Simulation summary

MnScSi, film, in (100) orientation,, ~8 Å thick, indexed on the ordered crystal's axes, outermost Mn replaced by V; PBEsol; mean nearest-neighbor separation 2.498 angstrom; thickness t measured between outermost atomic centres 5.464 angstrom; minimum distance d<sub>min</sub> from a substitution site to any atom in the rest of the slab 2.396 angstrom
monoclinic ordered GaSe<sub>0.75</sub>S<sub>0.25</sub> (space group Cm, #8), atomically thin sheet, 2-layer-thick film; r2SCAN+D3(BJ); mean nearest-neighbor separation 2.406 angstrom; thickness t measured between outermost atomic centres 12.80 angstrom; average interlayer spacing 8.001 angstrom
monoclinic Au<sub>2</sub>Pd<sub>6</sub>Zr(100) (space group C2/m, #12), 4.2 Å slab; r2SCAN; mean nearest-neighbor separation 2.715 angstrom; film thickness measured between the outermost atomic centers 2.954 angstrom; closest atom–atom distance 2.559 angstrom
Y<sub>3</sub>C, film, in (11-20) orientation,, ≈7 Å thick, Y → Lu substitution at the outermost Y sites; PBEsol; mean nearest-neighbor separation 2.517 angstrom; thickness t measured between outermost atomic centres 5.218 angstrom; minimum distance d<sub>min</sub> from a substitution site to any atom in the rest of the slab 2.224 angstrom
Cs2Ni3S4 (space group Fmmm), (110) surface, 10.1 Å film; r2SCAN; mean nearest-neighbor separation 2.441 angstrom; film thickness measured between the outermost atomic centers 8.358 angstrom; closest atom–atom distance 2.093 angstrom
trigonal AgLuTe<sub>2</sub>(11-20) (space group P-3m1, #164), 10.6 Å slab; HSE06; mean nearest-neighbor separation 2.895 angstrom; film thickness measured between the outermost atomic centers 9.272 angstrom; closest atom–atom distance 2.792 angstrom
Pb4SnS5 (space group R-3m), (11-20) surface, 6.2 Å film; PBEsol; mean nearest-neighbor separation 2.617 angstrom; film thickness measured between the outermost atomic centers 4.040 angstrom; closest atom–atom distance 2.416 angstrom
monoclinic VCl<sub>3</sub> (space group C2/m, #12), atomically thin sheet, 2-layer-thick film; rVV10; mean nearest-neighbor separation 2.388 angstrom; thickness t measured between outermost atomic centres 8.660 angstrom; average interlayer spacing 5.788 angstrom
trigonal Sn<sub>2</sub>Au<sub>2</sub>LaBa(11-20) (space group P-3m1, #164), 7.2 Å slab; r2SCAN; mean nearest-neighbor separation 2.944 angstrom; film thickness measured between the outermost atomic centers 5.357 angstrom; closest atom–atom distance 2.731 angstrom
trigonal Zn<sub>2</sub>SrF<sub>6</sub>(11-20) (space group P-31m, #162), 8.0 Å slab; HSE06; mean nearest-neighbor separation 2.030 angstrom; film thickness measured between the outermost atomic centers 7.182 angstrom; closest atom–atom distance 1.914 angstrom
cubic Al<sub>3</sub>Dy(111) (space group Pm-3m, #221), 9.7 Å slab; PBEsol; mean nearest-neighbor separation 2.875 angstrom; film thickness measured between the outermost atomic centers 7.563 angstrom; closest atom–atom distance 2.810 angstrom
Y2FeGa6 (space group Fm-3m), (111) surface, 19.8 Å film; PBEsol; mean nearest-neighbor separation 2.535 angstrom; film thickness measured between the outermost atomic centers 17.84 angstrom; closest atom–atom distance 2.383 angstrom